Calculated properties

Compound, Symmetry, System, observed, Method, Remark, Result
Y₂ReC₂, #62, "crystal structure from r2SCAN, cell edges b, a, c in order of increasing length", -, HSE06 + Boltzmann transport with a constant relaxation time, the same calculation in r2SCAN missed its lab check on Hall coefficients for a constant mean free path; the mean Hall coefficient's sign depends on the scattering that is assumed, ordinary weak-field Hall coefficient at 295 K (negative if electron-like) (field along a) -4.09 ×10⁻¹⁰ m³/C; ordinary weak-field Hall coefficient at 295 K (negative if electron-like) (field along b) 13.4 ×10⁻¹⁰ m³/C; ordinary weak-field Hall coefficient at 295 K (negative if electron-like) (field along c) -7.66 ×10⁻¹⁰ m³/C; ordinary weak-field Hall coefficient at 295 K (negative if electron-like) (averaged over directions) 0.564 ×10⁻¹⁰ m³/C
gaseous TeOCl⁻, -, "singlet, anion of: chlorooxotellurium", -, ωB97X-D3(BJ), a ground state's spin is unsure, harmonic wavenumber (mode 1 of 3 in ascending order) 168 cm-1; harmonic wavenumber (mode 2 of 3 in ascending order) 285 cm-1; harmonic wavenumber (mode 3 of 3 in ascending order) 796 cm-1
gaseous CBr2, -, -, -, PBE0-D3(BJ), -, C-Br distance (centre to ligand) 1.875 Å; intrinsic atomic orbital charge on the central C -0.30 e; Bader charge on the central C 0.01 e
beta-gallium(III) oxide, -, "Au-on-Ga substitution, q = +2 defects on Ga(oct) sites at 1E20/cm³, excl. free-carrier scattering", -, r2SCAN + T-matrix and Boltzmann transport, this method missed its lab check on dopants that give free carriers; the defect's scattering is probably a little low, mean phonon-defect scattering rate (1.5 THz) 3.0 ns⁻¹; mean phonon-defect scattering rate (2 THz) 12 ns⁻¹; mean phonon-defect scattering rate (3 THz) 50 ns⁻¹; mean phonon-defect scattering rate (4 THz) 67 ns⁻¹; mean phonon-defect scattering rate (6 THz) 84 ns⁻¹
"freestanding (100)-oriented Hf₀.₅Zr₀.₅O₂ thin film 8 cation layers thick, cut from the ferroelectric orthorhombic Pca2_1 phase", -, "spontaneous polarization along c, Hf/Zr/Hf/Zr plane sequence, top and bottom surfaces each with 2 H₂O added per 26 Å²", -, HSE06 on r2SCAN+rVV10 geometries, the same calculation in r2SCAN+rVV10 missed its lab check, "surface energy (mean of both faces, relative to the crystal and free H2O at 0 K) 0.00 J/m²; energy change from the bare film (per H2O taken up, negative if favorable) -1.156 eV"
amorphous In-Ga-Zn oxide (In:Ga:Zn = 1:4:1), -, "O vacancy (charge +1; the missing O was bonded to 3 Ga; nearest metals Ga at 1.7 Å, Ga at 2.1 Å, Ga at 2.4 Å, Ga at 3.4 Å and In at 3.6 Å)", -, DFT-HSE06, not checked against measurements; a learned potential made the glass, energy relative to the mean of the two neighbouring charge states (positive if this form is never stable) 0.82 eV
gas-phase electron-impact dissociative ionization e + IrCl(OH) → IrCl⁺ + OH + 2e, -, -, -, r2SCAN-D4//ωB97X-D3(BJ), not checked against measurements, thermochemical threshold energy at 0 K 13.03 eV
gaseous FeCpH(CO)⁻, -, "doublet, anion of: carbonyl(cyclopentadienyl)hydridoiron", -, B2GP-PLYP-D3(BJ)//ωB97X-D3(BJ), spin-contaminated, electronic energy of the quartet relative to the doublet 1.09 eV
gas-phase dissociative electron attachment e⁻ + MoO2(NMe2) → MoO(NMe2)⁻ + O, -, -, -, r2SCAN-D4//ωB97X-D3(BJ), not checked against measurements, thermochemical threshold energy at 0 K 6.24 eV
4H polytype of SiC (P6₃mc) with arsenic substituted for 2.08% of its silicon atoms (1.0×10²¹ dopants per cm³), -, "ordered neutral k-site dopants, 4 C neighbors, undoped-host lattice (r2SCAN), site sym. 3m, w/o SOC", -, DFT-r2SCAN, "not checked against measurements; another form is close in energy, and other methods may prefer it", Fermi level above the conduction band edge (undoped host with as many electrons in jellium) 0.332 eV
TaN, Fm-3m, "in tension along [111], other stresses relaxed", -, DFT-r2SCAN, "this method missed its lab check; in r2SCAN the structure is unstable, or nearly so, even before it's strained; another distortion may set in much earlier; earlier instabilities weren't tested", ideal tensile strength (first peak of the true stress) 105.3 GPa; ratio of the ideal strength to the Young's modulus 0.809
monoclinic HfO2, P21/c, "Ag on Hf's site, in its lowest form at each charge", -, DFT-HSE06, not checked against measurements, "relaxation volume (charge -1, Fermi level at the valence band top) 3.6 Å³; relaxation volume (charge -1, Fermi level at the conduction band bottom) 3.5 Å³; slope of the formation energy with tensile biaxial strain in the (001) plane (charge -1, Fermi level at the valence band top) -146 meV/%; slope of the formation energy with tensile strain under uniaxial stress along [100] (charge -1, Fermi level at the valence band top) -28 meV/%"
dissociation of adsorbed HCHO into adsorbed CH₂ and O on Ru(0001), -, -, -, r2SCAN+rVV10//rev-vdW-DF2, not checked against measurements, reaction energy (each species adsorbed separately) -1.35 eV
"C–Co pair (neutral atoms, isolated)", -, "lowest state found, V(r)/(Z_1Z_2e²/4πε_0r)", -, scalar-relativistic r2SCAN, not checked against measurements; r2SCAN's free Co atom has a configuration that isn't the lowest in CCSD(T), screening function (0.6 Å apart) 0.0458; screening function (0.7 Å apart) 0.0274; screening function (0.8 Å apart) 0.0163; screening function (0.9 Å apart) 0.00938; screening function (1 Å apart) 0.00495; screening function (1.1 Å apart) 0.00196
surface vacancy in fcc Ir(311), -, "larger supercell (165 sites), unreconstructed surface", -, RPBE, the same calculation in r2SCAN missed its lab check on pure metals' adatoms, migration barrier (along [0-11]) 1.49 eV; migration barrier (across [0-11]) 1.69 eV
extra H2O (molecular or dissociated to form two hydroxyls) in amorphous InGaZnO₄, -, "at a site beside a void where it rests at charge 0 as two hydroxyls, with O bonded to Ga at 1.87 Å, In at 2.23 Å, and O bonded to Zn at 1.99 Å, In at 2.12 Å", -, DD-PBE0, "a learned potential made the glass; not checked against measurements, and a related check on crystals missed; one site in one model", energy as two hydroxyls less that as the whole molecule -0.21 eV
unsupported (100) thin film of fluorite-structured CeO₂ (Fm-3m) with 5 cation layers, -, clean surface, -, r2SCAN on r2SCAN+rVV10 geometries, not checked against measurements, "surface energy (mean of both faces) 1.66 J/m²; energy relative to the bulk cubic (fluorite, Fm-3m) phase 611.5 meV per cation; magnitude of the difference between its faces' vacuum levels 0.01 eV"
clean RuAl(110) slab, -, "intact adsorbed Ti(NMe2)4, adsorption density 1.00 nm⁻²", -, r2SCAN on r2SCAN+rVV10 geometries, -, work function with the adsorbate 3.39 eV
RhAl, Pm-3m, "free-standing 1.12 nm thick (111) film, 13 atomic layers, both faces Al-terminated, 300 K, current along [10-1]", -, PBEsol on rescaled r2SCAN geometries, not checked against measurements, ballistic conductance per width (Fermi level shifted by -0.2 eV) 8.47 G₀/nm; ballistic conductance per width (Fermi level shifted by -0.1 eV) 8.44 G₀/nm; ballistic conductance per width (Fermi level shifted by +0.1 eV) 7.73 G₀/nm; ballistic conductance per width (Fermi level shifted by +0.2 eV) 5.70 G₀/nm
a-Al₂O₃ with a surface OH coverage of 7.2 per nm², -, "reaction O-H* + MoOF4 → O-MoOF3* + HF, slab cell with a surface area of 1.11 nm²", -, optB88-vdW//r2SCAN+rVV10, r2SCAN+rVV10 missed its lab check on barriers; one patch of a glass that a learned potential made; other bonds change too; the slab has a lower form, transition-state energy (relative to the separated reactants) -1.21 eV
gaseous NbBr3, -, name: niobium tribromide, -, ωB97M-V//ωB97X-D3(BJ), -, Nb 4d share of the orbital emptied by vertical ionization 72 %; Br 4p share of the orbital emptied by vertical ionization 24 %; share of the orbital emptied by vertical ionization that lies outside the free atoms' occupied shells 4 %; root-mean-square radius of the orbital emptied by vertical ionization 1.6 Å
"Fe–La pair (neutral atoms, isolated)", -, "lowest electronic state found, relative to the separated-atom limit", -, scalar-relativistic ωB97M-V, not checked against measurements, interaction energy (1.3 Å apart) 26.70 eV; interaction energy (1.4 Å apart) 14.67 eV; interaction energy (1.5 Å apart) 7.361 eV; interaction energy (1.6 Å apart) 3.110 eV; interaction energy (1.8 Å apart) -0.231 eV; interaction energy (2 Å apart) -1.202 eV
the gas-phase reaction Si(OCH3)3(CH2CH2CH3) + Si(OH)(CH3)(OSiH3)2 → Si(CH3)(OSiH3)2(OSi(OCH3)2(CH2CH2CH3)) + CH3OH, -, second reactant: a molecular model of a silanol beside a methyl; surface modeled: a low-k organosilicate, -, r2SCAN-D4//ωB97X-D3(BJ), not checked against measurements, "activation enthalpy at 298 K (from separated reactants, singlet path) 45.8 kJ/mol"
4H-SiC, P63mc, "Mo migration by the interstitial mechanism, path: the lowest for long-range travel within one plane, charge +1", -, DFT-r2SCAN, a rival form or path lies close; the supercell may bias an open shell's anisotropy; not checked against measurements, migration barrier at a hydrostatic volume change of -1.5% 3.361 eV; migration barrier at a hydrostatic volume change of +1.5% 3.162 eV; migration barrier at -2% biaxial strain in the (001) plane 3.264 eV; migration barrier at +2% biaxial strain in the (001) plane 3.221 eV; migration barrier at -1% strain under uniaxial stress along [100] in the most favourable orientation 3.208 eV; migration barrier at +1% strain under uniaxial stress along [100] in the most favourable orientation 3.198 eV
adsorbed AlHF on Al-terminated Al₃Ta(110), -, -, -, rev-vdW-DF2, -, shortest bond from adsorbate Al to surface Ta 2.68 Å; shortest bond from adsorbate Al to surface Al 2.80 Å; shortest bond from adsorbate F to surface Al 1.90 Å; Al-F bond length within the adsorbate 1.86 Å; Al-H bond length within the adsorbate 1.59 Å
ZrSi₂(021) slab with one F atom substituted at the Zr site 1.1 Å below its Si-terminated surface, -, "axes c < a < b, F relaxes off the site", -, BEEF-vdW on rescaled rev-vdW-DF2 geometries, "the same calculation in rev-vdW-DF2 missed its lab check on pure metals; metastable, as the impurity lies over 1 eV lower away from the site", "substitution energy (F taken from gaseous HF minus ½ H2, Zr returned to solid Zr) 4.30 eV; segregation energy (from the like site 4.6 Å deep, negative if this site is favored) -0.39 eV"
vanadium disilicide, #180, "(10-13) face, outer planes as cut: Si2/Si/V2/Si at depths of 0.0/0.3/0.6/1.0 Å", VSi2 (P6222): work function = 3.2 eV (298 K), r2SCAN+rVV10//rev-vdW-DF2, not checked against measurements, work function 4.93 eV
gaseous RuFCl⁻, -, "quartet, anion of: chlorofluororuthenium", -, ωB97X-D3(BJ), -, zero-point energy 0.064 eV
Si(110) with a monolayer of H (one on each outermost Si atom), -, "etch step (*Si)(*SiH)SiH2 + H(g) → (*SiH)SiH3 + *Si• (H• breaking the Si-Si back bond; once the site has reacted with 1 H2), 1.25 nm² slab model", -, r2SCAN+rVV10, "its k-points omit Γ, so the gap may be too wide", "highest occupied level of the slab (before the step, relative to vacuum) -5.32 eV; lowest unoccupied level of the slab (before the step, relative to vacuum) -3.25 eV"
gas-phase dissociative electron attachment e⁻ + SnMe2F → SnMe2 + F⁻, -, -, -, CCSD(T)//ωB97X-D3(BJ), not checked against measurements, thermochemical threshold energy at 0 K 0.67 eV
gaseous Ir(CO)(PMe3), -, name: carbonyl(trimethylphosphine)iridium, -, PBE0-D3(BJ)//ωB97X-D3(BJ), "not checked against measurements; includes a large, rough spin-orbit shift", adiabatic ionization energy 6.65 eV; vertical electron affinity 0.38 eV; adiabatic electron affinity 0.86 eV
intermediate in the gas-phase exchange of ligands between ScCl₃ and Al(CH₃)₃ to give Sc(CH₃)Cl₂ and Al(CH₃)₂Cl, -, "total spin 0, having both the existing and the new bonds", -, ωB97X-D3(BJ), -, Al-Cl distance (bond that the reaction forms) 2.35 Å; Al-Cl Mayer bond order (bond that the reaction forms) 0.50